Task: estimate the r2SCAN on r2SCAN+rVV10 geometries result for a free-standing (-111) film of 6 cation layers cut from monoclinic (P21/c) ZrO2 (with 2 H2O taken up on each face, doped with 2 N for O and 1 O vacancy per 44 Å² cell, dopants in the outermost cation layer) (remark: the same calculation in r2SCAN+rVV10 missed its lab check).
Answer: segregation energy E_seg relative to the slab center (negative = favorable) -2.027 eV per N

Q: What does r2SCAN+rVV10 give for an unsupported 6-cation-layer Hf0.5Zr0.5O2 (-111) slab cleaved from the monoclinic P21/c phase (Hf and Zr in alternate planes, with 2 H2O taken up on each face, doped with 2 N for O and 1 O vacancy per 44 Å² cell, dopants in the second cation layer at the face with the higher vacuum level before doping) (remark: this method missed its lab check)?
A: The segregation energy E_seg relative to the slab center (negative = favorable) is -0.046 eV per N.